- zincblende BP (space group F$\bar{4}$3m), indium replacing boron, neutral: r2SCAN In–P distance to the 4 nearest P neighbors 2.32 Å, In–P bond-stretching stiffness for each of the 4 P atoms closest to In 14.2 eV/Å²